Calculated properties

According to r2SCAN+SOC, Sc8Zr2ZnHg (I4/mmm) has an average volume per atom of 23 Å^3/atom. At the r2SCAN level, Sr2ScO3Cl (P4/nmm) (+3% axial strain in the [110] direction) (remark: without LO-TO splitting) shows a highest Γ-point phonon frequency of 666 cm^-1. At the HISS+SOC level, La6LuScO2 (Fm-3m) (+0.5% equibiaxial strain in (001)) shows a calculated Eg of 0.0 eV. According to HSE06, LaYCu2Si2 (P-3m1) has an E_form of -0.7 eV atom⁻¹. According to HSE06+D3(BJ), WMo2S2Se4 (Cm) (+2.4% axial strain in the [010] direction) has a calculated direct band gap of 1.833 eV. At the N12 level, Sc6CuP2 (P-62m) shows an electronic density of states near the Fermi level (within about 0.2 eV) of 1.361 states/eV per atom and a highest spin moment of any atom of 0.000 Bohr magnetons. At the GAM level, AlHBr (Immm) (keeping the TlHBr lattice) shows a one-third of the trace of the high-frequency dielectric tensor of 3.648 and a polarization-averaged long-wavelength refractive index of 1.910. According to PET-OMAD-S+D3(BJ) (machine-learned potential), BiAlSb2S6 (R3m) has a lowest optical-branch frequency at the BZ center (negative for an imaginary mode) of 29.54 cm^-1.